{"compound": "single Au atom adsorbed on W(110)", "method": "r2SCAN+rVV10", "remark": "this method missed its lab check on barriers", "surface migration energy by the hopping mechanism, easiest direction [eV]": 0.259}
{"compound": "single Pt adatom on H-terminated Si(111) (one H per surface Si atom)", "method": "DFT (PBEsol)", "remark": "the same calculation in r2SCAN+rVV10 missed its lab check on barriers; it lies within the top layers, so is no ordinary adatom", "surface migration energy by the hopping mechanism, easiest direction [eV]": 0.861}